OsSi (space group Pm-3m), unsupported (110) film with a thickness of 0.42 nm, made, 2 atomic layers; DFT-r2SCAN (remark: not checked against measurements); E − E_bulk per atom at 0 K: 0.821 eV/atom; surface excess energy based on nominal area at 0 K: 2.15 J/m2